Formula	Case	Method	Remark	Result
BF* → B* + F* on Mo(110)	-	optB88-vdW//rev-vdW-DF2	the same calculation in rev-vdW-DF2 missed its lab check	barrier height from the adsorbed reactant to the transition state 1.44 eV
the reaction SiICH2CHCH2* → CH2CHCH2* + SiI* on Si-terminated MnP-type RhSi(011) (axes b < a < c)	-	rev-vdW-DF2	this method missed its lab check	barrier height from the adsorbed reactant to the transition state 0.91 eV
chlorine transfer from adsorbed TaCl₃ to the N-terminated ε-TaN(101̄1) surface to form adsorbed TaCl₂	-	r2SCAN+rVV10//rev-vdW-DF2	the same calculation in rev-vdW-DF2 missed its lab check	barrier height from the adsorbed reactant to the transition state 0.28 eV; E_TS relative to the gas-phase reactant -5.60 eV
AlF₃* → AlF₂* + F* on Al/Rh-terminated RhAl(110)	-	r2SCAN+rVV10//rev-vdW-DF2	the same calculation in rev-vdW-DF2 missed its lab check	barrier height from the adsorbed reactant to the transition state 0.72 eV; E_TS relative to the gas-phase reactant -1.57 eV
Co(CH₂CHCH₂)(CO)₂* → Co(CH₂CHCH₂)(CO)* + CO* on Co/Si-terminated CoSi(100)	-	optB88-vdW//rev-vdW-DF2	the same calculation in rev-vdW-DF2 missed its lab check; the barrier may be too low, as DFT didn't follow the whole path	barrier height from the adsorbed reactant to the transition state 0.22 eV
the reaction TiI4* → TiI3* + I* on Si/Ti-terminated Ti5Si3(0001)	-	rev-vdW-DF2	this method missed its lab check; the program warned about an electronic state; the barrier may be far too high, as the path may not begin at the reactant's lowest pose; it probably has a faster way to split	barrier height from the adsorbed reactant to the transition state 0.79 eV; E_TS relative to the gas-phase reactant -2.85 eV
CH₃OH* → CH₂OH* + H* on Ni/Si-terminated NiSi(111)	-	optB88-vdW//rev-vdW-DF2	the same calculation in rev-vdW-DF2 missed its lab check	barrier height from the adsorbed reactant to the transition state 1.67 eV; E_TS relative to the gas-phase reactant 0.83 eV
the reaction Ir(hfac)* → Ir(CF3C(O)CC(CF3)O)* + H* on Ir(211)	hfac: hexafluoroacetylacetonate	RPBE//rev-vdW-DF2	-	barrier height from the adsorbed reactant to the transition state 0.73 eV
I abstraction from adsorbed cyclo[C(CH₂CH₃)(SiI₃)CHCHCHCH] giving adsorbed cyclo[C(CH₂CH₃)(SiI₂)CHCHCHCH] and adsorbed I on Ru/Si-terminated CsCl-type RuSi(110)	-	RPBE//rev-vdW-DF2	the reactant is unbound in this method, so this means little	barrier height from the adsorbed reactant to the transition state 0.49 eV
reaction Ti(N(CH3)2)Cl* → TiCl* + N(CH3)2* on Al-terminated γ-TiAl(110)	-	r2SCAN+rVV10//rev-vdW-DF2	the same calculation in rev-vdW-DF2 missed its lab check; the energy of spin polarization is rev-vdW-DF2's; the slab's lower magnetic state isn't used	barrier height from the adsorbed reactant to the transition state 1.22 eV
reaction HCOOH* → HCO* + OH* on Ru(0001) precovered with 1.3 PhEt per nm²	1.59 nm² cell, PhEt: ethylbenzene	RPBE//rev-vdW-DF2	-	barrier height from the adsorbed reactant to the transition state 0.50 eV
the reaction CHCHC* → CHC* + CH* on Si-terminated Mo3Si(110)	-	r2SCAN+rVV10//rev-vdW-DF2	the same calculation in rev-vdW-DF2 missed its lab check	barrier height from the adsorbed reactant to the transition state 1.84 eV
the reaction CCN* → CN* + C* on Si-terminated PtSi(011) (axes b < a < c)	-	r2SCAN+rVV10//rev-vdW-DF2	the same calculation in rev-vdW-DF2 missed its lab check; the surface itself rearranges	barrier height from the adsorbed reactant to the transition state 2.34 eV
reaction Ni(iPr-amd)* → Ni* + iPr-amd* on Ni-terminated δ-Ni2Si(100) (axes b < a < c)	iPr-amd: N,N'-diisopropylacetamidinate	optB88-vdW//rev-vdW-DF2	the same calculation in rev-vdW-DF2 missed its lab check	barrier height from the adsorbed reactant to the transition state 0.52 eV
reaction Mo((CH3)3CN)2(HN(CH3)2)(N(CH3)2)N* → Mo((CH3)3CN)2(N(CH3)2)N* + HN(CH3)2* on Mo/N-terminated β-Mo2N(001)	-	rev-vdW-DF2	this method missed its lab check; only an estimate, as no saddle converged; the top lies below the separated reactants or products	barrier height from the adsorbed reactant to the transition state -0.04 eV
the reaction CH3O* → HCHO* + H* on Co/Si-terminated CoSi2(110)	-	rev-vdW-DF2	this method missed its lab check; the barrier may be too low, as DFT didn't follow the whole path	barrier height from the adsorbed reactant to the transition state 1.30 eV
the reaction CH2CH* → C2H2* + H* on Al/Sc-terminated Al3Sc(111)	-	r2SCAN+rVV10//rev-vdW-DF2	the same calculation in rev-vdW-DF2 missed its lab check	barrier height from the adsorbed reactant to the transition state 0.48 eV
elementary step cyclo[CH₂CH₂CH₂CH₂CH₂CH]* → cyclo[CH₂CH₂CH₂CH₂CHCH]* + H* on the W(110) surface	-	optB88-vdW//rev-vdW-DF2	the same calculation in rev-vdW-DF2 missed its lab check	barrier height from the adsorbed reactant to the transition state 0.37 eV
reaction HCl* → Cl* + H* on Al/Ni-terminated NiAl(110) precovered with 8.5 O per nm²	0.94 nm² cell	RPBE//rev-vdW-DF2	the barrier may be too high, as the path starts above the reactants' lowest state; the surface itself rearranges; the layer rearranges into a higher form than its reference, and a lower one may exist; the reactant is unbound in this method, so this means little	barrier height from the adsorbed reactant to the transition state 0.77 eV
PF_ads → F_ads + P_ads on tetragonal-phase MoSi₂(112), Si-terminated	-	rev-vdW-DF2	this method missed its lab check	barrier height from the adsorbed reactant to the transition state 0.39 eV
the reaction NH2* → NH* + H* on Rh(111) precovered with 6.0 NH per nm²	1.01 nm² cell	RPBE//rev-vdW-DF2	-	barrier height from the adsorbed reactant to the transition state 1.38 eV; transition-state energy relative to the separately adsorbed products 1.25 eV; TS energy shift, covered minus clean surface, gas-referenced 0.87 eV
bond scission of adsorbed Ta(CH₃)₃ that gives Ta(CH₃)₂* and CH₃* on the Si-terminated (101̄2) surface of TaSi₂	-	optB88-vdW//rev-vdW-DF2	the same calculation in rev-vdW-DF2 missed its lab check; the surface itself rearranges	barrier height from the adsorbed reactant to the transition state 0.46 eV
reaction Co(iPr-amd)2* → Co(iPr-amd)* + iPr-amd* on Co(0001)	iPr-amd: N,N'-diisopropylacetamidinate	rev-vdW-DF2	this method missed its lab check; DFT didn't follow the whole path	barrier height from the adsorbed reactant to the transition state 0.71 eV; E_TS relative to the gas-phase reactant -2.31 eV
SiClN(CH₃)₂(ads) → N(CH₃)₂(ads) + SiCl(ads) on ZrSi₂(021) (Si termination, axis order c < a < b)	-	optB88-vdW//rev-vdW-DF2	the same calculation in rev-vdW-DF2 missed its lab check	barrier height from the adsorbed reactant to the transition state 0.41 eV
elementary step Ir(CH₂CHCH₂)(CO)* → Ir(CH₂CHCH₂)* + CO* on Si-terminated IrSi(011) (b < a < c setting)	-	optB88-vdW//rev-vdW-DF2	the same calculation in rev-vdW-DF2 missed its lab check; the barrier may be too low, as DFT didn't follow the whole path	barrier height from the adsorbed reactant to the transition state 0.83 eV
cleavage of fluorine from surface-bound MoF₃, with MoF₂ and F both staying adsorbed, on Mo₅Si₃(110) terminated by silicon	-	r2SCAN+rVV10//rev-vdW-DF2	the same calculation in rev-vdW-DF2 missed its lab check	barrier height from the adsorbed reactant to the transition state 0.19 eV
COH_ads → OH_ads + C_ads on TiSi₂(131) (C54 structure, Si/Ti termination, a < b < c)	-	RPBE//rev-vdW-DF2	the surface itself rearranges	barrier height from the adsorbed reactant to the transition state 0.37 eV
AlH₂(N(CH₃)₃)* → AlH₂* + N(CH₃)₃* on Al/Co-terminated CoAl(110)	-	r2SCAN+rVV10//rev-vdW-DF2	the same calculation in rev-vdW-DF2 missed its lab check; the slab's lower magnetic state isn't used	barrier height from the adsorbed reactant to the transition state 0.99 eV
reaction Ti(CH3CH(CH3)O)2(NH2)* → Ti(CH3CH(CH3)OH)(CH3CH(CH3)O)(NH)* on N/Ti-terminated TiN(100)	-	r2SCAN+rVV10//rev-vdW-DF2	the same calculation in rev-vdW-DF2 missed its lab check	barrier height from the adsorbed reactant to the transition state 1.88 eV